* MoTe4Br (P-1): r2SCAN+rVV10 heat of formation -0.28 eV/atom
* Ba3LaO4 (C2/m): r2SCAN+rVV10 heat of formation -2.94 eV/atom
* Ti6In2H (Fm-3m): r2SCAN heat of formation -0.27 eV/atom
* CuCd2(PO4)2 (P-1): r2SCAN+U heat of formation -2.03 eV/atom
* rock-salt SnSe (Fm-3m): r2SCAN+rVV10 heat of formation -0.44 eV/atom [measured: SnSe (Pnma): formation enthalpy = -88.7 kJ/mol (298.15 K)]
* Sc4SeS5 (Cm): r2SCAN heat of formation -2.16 eV/atom
* Nb3C (C2221), spin polarization neglected: r2SCAN heat of formation -0.34 eV/atom
* CoAs2 (P21/c): r2SCAN heat of formation -0.28 eV/atom [measured: formation enthalpy = -92.1 kJ/mol, or -0.318 eV/atom]
* In2SiTe6 (C2/c): r2SCAN+rVV10 heat of formation -0.16 eV/atom
* 1T-HfSe2 (P-3m1): r2SCAN+rVV10 heat of formation -1.54 eV/atom
* Ti2ZnN (Cmcm): r2SCAN+rVV10 heat of formation -1.22 eV/atom
* CaPr2In3 (P4/mmm): r2SCAN heat of formation -0.61 eV/atom
* NaPrPb (Pnma): r2SCAN heat of formation -0.52 eV/atom
* Hg2GeO4 (Pnma): HSE06 heat of formation -0.84 eV/atom
* MgAgAs-type LuAuSn: r2SCAN heat of formation -0.88 eV/atom
* Pr2SiO4(CN2) (P-1): r2SCAN+rVV10 heat of formation -2.59 eV/atom